Calculated properties

the third transition state in the aqueous oxidation of the Si-Si bond of Si(AsH2)(SiH3)(OH)-SiH3 (a cluster model of silicon with arsenic) by H2O2, 3 further explicit waters, etchant at 1 mol/L, multistep oxidation; at this point: Si-O forms, Si-Si breaks, O-O breaks and 3 H transfers by ωB97M-V/SMD//B3LYP-D4 => WBI of the Si–Si bond to the leaving group 0.70, IAO-derived charge of the silicon center 0.80 e, IAO atomic charge on the departing Si atom 0.29 e
second transition state in the aqueous cleavage of the Si-Si bond of SiF3-SiH2BH3⁻ (a cluster model of boron-doped silicon) by water, 3 further explicit waters, in pure water, associative path; at this point: Si-Si breaks and H transfer by ωB97M-V/SMD//B3LYP-D4 => WBI of the Si–Si bond to the leaving group 0.52, IAO-derived charge of the silicon center 1.72 e, IAO atomic charge on the departing Si atom 0.38 e
second transition state in the aqueous oxidation of the Si-Si bond of SiH(SiH3)F-SiH3 (a cluster model of silicon) by H2O2 with HCl, 3 further explicit waters, etchant at 1 mol/L, its parts already together, multistep oxidation; at this point: 2 Si-O bonds form, Si-Si breaks, O-O breaks and H transfer by ωB97M-V/SMD//B3LYP-D4 => WBI of the Si–Si bond to the leaving group 0.77, IAO-derived charge of the silicon center 0.85 e, IAO atomic charge on the departing Si atom 0.37 e, Wiberg bond order (WBO) of the forming silicon–oxygen bond 0.05
intermediate in aqueous H2SO5 oxidation of the Si-Si bond of SiHF2-SiH3, a silicon cluster model, 3 further explicit waters, etchant at 1 mol/L, its parts already together, multistep oxidation; at this point: adduct by ωB97M-V/SMD//B3LYP-D4 => WBI of the Si–Si bond to the leaving group 0.90, IAO-derived charge of the silicon center 1.32 e, IAO atomic charge on the departing Si atom 0.30 e, Wiberg index of the Si–O bond just formed 0.39
first TS of aqueous H2O2-mediated Si-Si bond oxidation in the silicon model cluster SiH(SiH3)2-SiH3, 1 further explicit water, etchant at 1 mol/L, multistep oxidation; at this point: Si-O forms by ωB97M-V/SMD//B3LYP-D4 => WBI of the Si–Si bond to the leaving group 0.98, IAO-derived charge of the silicon center 0.00 e, IAO atomic charge on the departing Si atom 0.48 e
the transition state in the aqueous cleavage of the Si-Si bond of SiH3-SiH3 (a cluster model of silicon) by water, 1 further explicit water, in pure water, direct path with no adduct; at this point: Si-O forms, Si-Si breaks and H transfer by ωB97M-V/SMD//B3LYP-D4 => WBI of the Si–Si bond to the leaving group 0.35, IAO-derived charge of the silicon center 0.87 e, IAO atomic charge on the departing Si atom -0.15 e, Wiberg bond order (WBO) of the forming silicon–oxygen bond 0.55
the second intermediate in the aqueous oxidation of the Si-Si bond of SiH2(NH2)-SiH3 (a cluster model of silicon-rich nitride) by H2O2, 3 further explicit waters, etchant at 1 mol/L, multistep oxidation; at this point: adduct by ωB97M-V/SMD//B3LYP-D4 => WBI of the Si–Si bond to the leaving group 0.96, IAO-derived charge of the silicon center 0.81 e, IAO atomic charge on the departing Si atom 0.33 e, Wiberg index of the Si–O bond just formed 0.51
fourth transition state in the aqueous oxidation of the Si-Si bond of Si(SiH3)F2-SiH3 (a cluster model of silicon) by HO2⁻, 1 further explicit water, etchant at 1 mol/L, multistep oxidation; at this point: 2 Si-O bonds form, Si-Si breaks, O-O breaks and H transfer by ωB97M-V/SMD//B3LYP-D4 => WBI of the Si–Si bond to the leaving group 0.67, IAO-derived charge of the silicon center 1.32 e, IAO atomic charge on the departing Si atom 0.27 e
initial transition state for cleaving the Si-Si bond of Si(SiH3)(OH)2-SiH3 (cluster model of Si) with aqueous HF2⁻, 4 further explicit waters, etchant at 1 mol/L, associative path; at this point: Si-F forms and H transfer by ωB97M-V/SMD//B3LYP-D4 => WBI of the Si–Si bond to the leaving group 0.92, IAO-derived charge of the silicon center 1.10 e, IAO atomic charge on the departing Si atom 0.33 e, Wiberg bond order (WBO) of the forming silicon–fluorine bond 0.17
the second transition state in the aqueous cleavage of the Si-Si bond of SiF3-SiH2OH (a cluster model of silicon) by HF2⁻, 3 further explicit waters, etchant at 1 mol/L, associative path; at this point: Si-F forms and H transfer by ωB97M-V/SMD//B3LYP-D4 => WBI of the Si–Si bond to the leaving group 0.85, IAO-derived charge of the silicon center 1.66 e, IAO atomic charge on the departing Si atom 0.71 e, Wiberg bond order (WBO) of the forming silicon–fluorine bond 0.15
first intermediate in the aqueous cleavage of the Si-Si bond of Si(OH)3-Si(SiH3)(GeH3)2 (a cluster model of SiGe) by HF, 3 further explicit waters, etchant at 1 mol/L, associative path; at this point: adduct by ωB97M-V/SMD//B3LYP-D4 => WBI of the Si–Si bond to the leaving group 0.84, IAO-derived charge of the silicon center 1.60 e, IAO atomic charge on the departing Si atom -0.18 e, Wiberg index of the Si–F bond just formed 0.46
first intermediate in the aqueous cleavage of the Si-Si bond of SiF3-SiH2CH3 (a cluster model of carbon-doped silicon) by HF2⁻, 3 further explicit waters, etchant at 1 mol/L, associative path; at this point: adduct by ωB97M-V/SMD//B3LYP-D4 => WBI of the Si–Si bond to the leaving group 0.89, IAO-derived charge of the silicon center 1.67 e, IAO atomic charge on the departing Si atom 0.51 e